Computed values

[r2SCAN] SrPd2GaGe (#129): volume per atom = 19.8 A^3/atom
[r²SCAN+rVV10] CsNaMgI4 (#11): volume per atom = 42.0 A^3/atom